First-principles data

LaYGeI2, two-dimensional crystal / r2SCAN meta-GGA (remark: doubtful) / ionization potential (IP): 5.0 eV